Computed values

Cl2 Co2 O4 Sr3 (space group I4/mmm, #139) | r2SCAN+U | shortest Co–O distance: 2.01 Å | shortest Sr–O distance: 2.60 Å | shortest Co–Cl distance: 2.85 Å
MoTe₂ (molybdenum telluride) (space group P-6m2, #187) | r2SCAN+rVV10 | shortest Mo–Te distance: 2.72 Å
TiNbO₄ (titanium niobium oxide) (space group C2/m, #12) | r2SCAN+U | shortest Nb–O distance: 1.81 Å | shortest Ti–O distance: 1.94 Å
La4 N2 S3 (space group Pnnm, #58) | r2SCAN | shortest La–N distance: 2.35 Å | shortest La–S distance: 2.96 Å
LuCu₆O₈ (lutetium copper oxide) (space group Fm-3m, #225) | r2SCAN | shortest Cu–O distance: 1.91 Å | shortest Lu–O distance: 2.28 Å
As1 Bi3 Te6 (space group R3m, #160) | r2SCAN+rVV10 | shortest As–Te distance: 2.88 Å | shortest Bi–Te distance: 3.04 Å
Fe₄O₅ (iron oxide) (space group Cmcm, #63) | r2SCAN+U | shortest Fe–O distance: 2.01 Å
Na4TiO4 (space group P-1) | r2SCAN | shortest Ti–O distance: 1.81 Å | shortest Na–O distance: 2.29 Å